Calculated properties

[DFT (PBEsol)] In₃MgCo (Pm3̄m): density of states N(E) averaged over approximately EF ± 0.2 eV = 0.534 states/eV per atom
[RPA@r²SCAN] YIn₂ScN₄ (Pmm2): E_form = -0.8 eV per atom